r2SCAN+U predicts that CuCsO in P2$_1$/c has a density of 4.84 g cm⁻³ and an E$_{compound}$ − E$_{competing}$ phases of 15 meV per atom.
In experiments on MgGeN2 (Pna21), the density is 4.41 g/cm³ (X-ray density, X-ray powder diffraction). r2SCAN+rVV10 gives magnesium germanium nitride in P-4m2 a density of 4.49 g cm⁻³, an E$_{compound}$ − E$_{competing}$ phases of 89 meV per atom and a cohesive energy (E$_{coh}$) of 4.57 eV atom⁻¹.